DFT results

Pb4Sn4S2TeSe5 (No. 6) by r2SCAN → energy of mixing from Pb2Sn2SSe3 and Pb2Sn2STe3 in the R-3m structure 3.874 meV/atom
Pb4Sn4S2Te5Se (P2/m) by HSE06 (remark: doubtful: it includes the strain energy of another functional's geometry) → energy of mixing from Pb2Sn2SSe3 and Pb2Sn2STe3 in the R-3m structure 6.517 meV/atom
Pb4Sn4S2Te3Se3 (No. 10) by vdW-DF3-opt1 (remark: doubtful: the cell and its end members may not have kept one structure) → energy of mixing from Pb2Sn2SSe3 and Pb2Sn2STe3 in the R-3m structure 20.84 meV/atom